{"compound": "Ti-site Ga in amorphous TiSi", "system": "averaged over sites", "method": "RPBE on r2SCAN geometries", "remark": "not checked against measurements; a learned potential made the glass; some hops differ from the host atom's; only 2 sites gave a value; sites were chosen for an easy hop of the host's atom", "binding energy to a neighbouring Ti vacancy (positive if they attract) [eV]": -0.31}
{"compound": "Ti-site B in amorphous Ti42C17N41", "system": "averaged over sites", "method": "r2SCAN meta-GGA", "remark": "not checked against measurements; a learned potential made the glass; some hops differ from the host atom's; only 1 site gave a value; sites were chosen for an easy hop of the host's atom", "binding energy to a neighbouring Ti vacancy (positive if they attract) [eV]": 0.02, "activation energy of the vacancy hop relative to Ti's own (barrier difference less binding) [eV]": 1.07}
{"compound": "Ti-site K in amorphous Ti35Al15N50", "system": "averaged over sites", "method": "PBEsol on r2SCAN geometries", "remark": "not checked against measurements; a learned potential made the glass; only 1 site gave a value; sites were chosen for an easy hop of the host's atom", "binding energy to a neighbouring Ti vacancy (positive if they attract) [eV]": 1.45, "barrier to hop into a neighbouring Ti vacancy [eV]": 0.24}
{"compound": "Y on Ti's site in amorphous Ti42Si8N50", "system": "mean over sites", "method": "r2SCAN meta-GGA", "remark": "not checked against measurements; a learned potential made the glass; some hops differ from the host atom's; sites were chosen for an easy hop of the host's atom", "binding energy to a neighbouring Ti vacancy (positive if they attract) [eV]": 0.26}